First-principles data

| Compound | Space group | Case | Functional | Result | experiment |
|---|---|---|---|---|---|
| trigonal S₃SeSn₂ | P3m1, no. 156 | +1% isotropic strain within the (0001) plane | PET-OMat-S+D3(BJ) (machine-learned potential) | energy relative to the unstrained cell 1.777 meV/atom; mean in-plane stress, positive in tension 1.174 GPa | - |
| AgIn2 | I4/mmm | - | revPBE | computed band gap 0.00 eV | AgIn2 (C16, I4/mcm): band gap = 0 eV (a metal, no gap) |